Q: What does r2SCAN give for interstitial Cr in Si2CN4 (space group Aea2) (remark: a lower state may be missing)?
A: The on-site magnetic moment of Cr in the -3 charge state, integrated over the PAW sphere is 2.31 Bohr magnetons and the on-site magnetic moment of Cr in the -4 charge state, integrated over the PAW sphere is 1.92 Bohr magnetons.